Computed values

Task: estimate the r2SCAN+rVV10 result for a short-circuited W(110)/Hf$_{0.5}$Zr$_{0.5}$O$_2$(001)/W(110) capacitor with a polar Pca2_1 film (8 cation planes thick, ordered alloy, bcc W strained to fit the film, abrupt single-domain model, polarization counted from cubic fluorite, with Ti in place of all the outermost cations at its top interface, polarized away from the top interface) (remark: not checked against measurements).
Answer: shift of the top interface's electron barrier from the stoichiometric interface's 0.17 eV

Task: estimate the scalar-relativistic PBE0 result for a pair of neutral Ne and Cs atoms in vacuum (lowest electronic state found, relative to the separated-atom limit) (remark: not checked against measurements).
Answer: interaction energy (0.6 Å apart) 621.0 eV, interaction energy (0.7 Å apart) 387.6 eV, interaction energy (0.8 Å apart) 241.1 eV, interaction energy (0.9 Å apart) 149.6 eV, interaction energy (1 Å apart) 94.85 eV and interaction energy (1.1 Å apart) 62.15 eV

Q: What does r2SCAN meta-GGA give for interstitial S at a high-Σ asymmetric grain boundary in bcc Mo (Σ75, (3 $\bar{4}$ 0)/(2 $\bar{1}$1 10), 52.2°) (stability rank 1 (of 93 sites, from the most stable down) by ML interatomic potential, 0.67 solute atoms per nm² of area) (remark: not checked against measurements)?
A: The segregation energy from its most stable site in bulk Mo (negative if bound) is -3.06 eV.

Task: estimate the PBE0-D3(BJ)//ωB97X-D3(BJ) result for the gas-phase dissociation SbMe2(NCO) → SbMe(NCO) + CH3 (remark: not checked against measurements).
Answer: bond dissociation energy at 0 K 2.47 eV